DFT results

- bare Cu(111) surface, Ni atom (bonded to 4 C, and to 3 Cu of the surface) of intact adsorbed Ni(CO)4, at a coverage of 1.14/nm²: r2SCAN+rVV10 shortest Ni–C bond length 1.77 angstrom, distance from Ni to its farthest bonded C neighbor 1.95 angstrom, shortest Ni–Cu_surf bond distance 2.52 angstrom, longest Ni–Cu bond length to the surface 2.54 angstrom, z coordinate relative to the highest non-hydrogen atom of the slab without adsorbate 2.1 angstrom